First-principles data

RuNi3GeSi3 [Pm] / BLYP / density of states within about 0.2 eV of the Fermi level: 0.304 states/eV per atom
rock-salt SbSn, ε_[001] = +1%, uniaxial / SCAN / density of states within about 0.2 eV of the Fermi level: 0.445 states/eV per atom / mean Fermi velocity: 14.00 10⁵ m/s / energy relative to the unstrained cell: 1.204 meV/atom / uniaxial stress, positive in tension: 1.325 GPa